Simulation summary

- YFe3 (P63/mmc): r²SCAN F_vib including zero-point energy at 50 K 31 meV per atom, F_vib including zero-point energy at 100 K 28 meV per atom, F_vib including zero-point energy at 200 K 11 meV per atom, F_vib including zero-point energy at 298 K -17 meV per atom, F_vib including zero-point energy at 600 K -146 meV per atom, F_vib including zero-point energy at 1000 K -377 meV per atom
- ZnGeTeO₆ (#149): r²SCAN F_vib including zero-point energy at 50 K 76 meV per atom, F_vib including zero-point energy at 100 K 75 meV per atom, F_vib including zero-point energy at 200 K 67 meV per atom, F_vib including zero-point energy at 298 K 53 meV per atom, F_vib including zero-point energy at 600 K -24 meV per atom, F_vib including zero-point energy at 1000 K -180 meV per atom
- AgGaAl₄S₈ (#111): r²SCAN F_vib including zero-point energy at 50 K 48 meV per atom, F_vib including zero-point energy at 100 K 45 meV per atom, F_vib including zero-point energy at 200 K 32 meV per atom, F_vib including zero-point energy at 298 K 9 meV per atom, F_vib including zero-point energy at 600 K -100 meV per atom, F_vib including zero-point energy at 1000 K -302 meV per atom
- L12 scandium trialuminide (#221): r²SCAN F_vib including zero-point energy at 50 K 46 meV per atom, F_vib including zero-point energy at 100 K 45 meV per atom, F_vib including zero-point energy at 200 K 35 meV per atom, F_vib including zero-point energy at 298 K 16 meV per atom, F_vib including zero-point energy at 600 K -83 meV per atom, F_vib including zero-point energy at 1000 K -273 meV per atom
- K₂Pu₂O₇ (#15): r²SCAN F_vib including zero-point energy at 50 K 51 meV per atom, F_vib including zero-point energy at 100 K 48 meV per atom, F_vib including zero-point energy at 200 K 34 meV per atom, F_vib including zero-point energy at 298 K 11 meV per atom, F_vib including zero-point energy at 600 K -99 meV per atom, F_vib including zero-point energy at 1000 K -301 meV per atom
- Ba₃Mg₂As₄ (#12): r2SCAN+rVV10 F_vib including zero-point energy at 50 K 25 meV per atom, F_vib including zero-point energy at 100 K 19 meV per atom, F_vib including zero-point energy at 200 K -5 meV per atom, F_vib including zero-point energy at 298 K -41 meV per atom, F_vib including zero-point energy at 600 K -193 meV per atom, F_vib including zero-point energy at 1000 K -454 meV per atom
- CuSiAsS (#160): r²SCAN F_vib including zero-point energy at 50 K 44 meV per atom, F_vib including zero-point energy at 100 K 41 meV per atom, F_vib including zero-point energy at 200 K 26 meV per atom, F_vib including zero-point energy at 298 K 1 meV per atom, F_vib including zero-point energy at 600 K -114 meV per atom, F_vib including zero-point energy at 1000 K -324 meV per atom
- gallium fluoride (#63): r²SCAN F_vib including zero-point energy at 50 K 58 meV per atom, F_vib including zero-point energy at 100 K 56 meV per atom, F_vib including zero-point energy at 200 K 47 meV per atom, F_vib including zero-point energy at 298 K 28 meV per atom, F_vib including zero-point energy at 600 K -65 meV per atom, F_vib including zero-point energy at 1000 K -245 meV per atom